First-principles data

When FeMo3Al2 (P3m1) is calculated with MACE-MPA-0 (machine-learned potential) (remark: not the ground state), the VRH shear modulus G is 56.69 GPa, the Hill-averaged Young's modulus is 153.2 GPa, the maximum zone-centre phonon frequency ω_max of the modelled cell is 296.9 cm⁻¹, the mixing enthalpy with respect to P-3m1 Fe2Al and P-3m1 Mo2Al is 83.95 meV/atom, the Poisson's ratio (Voigt–Reuss–Hill average) is 0.352 and the vL (polycrystal) is 5.702 km/s.